Simulation summary

Compound; System; Functional; Remark; Result
reaction SiFN(CH3)2* → N(CH3)2* + SiF* on Ni-terminated δ-Ni2Si(100) (axes b < a < c); -; rev-vdW-DF2; not checked against measurements; reaction energy (each species adsorbed separately) 0.47 eV
Ru(tmm)(CO)3 adsorbed on Al-terminated RuAl(100) precovered with 14.9 Al per nm²; 1.61 nm² cell, tmm: trimethylenemethane; rev-vdW-DF2; "the surface itself rearranges; an adsorbed state may be short-lived; the layer is metastable"; "work function change on adsorption -0.03 eV; highest harmonic wavenumber of the adsorbate 3104 cm-1"